r²SCAN run on Cu₃Au₂Sn (space group C2) (remark: doubtful: two programs disagree under PBEsol) finished: alloy formation enthalpy from the R32 parent compounds Au₅Sn and Cu₅Sn = -12.75 meV per atom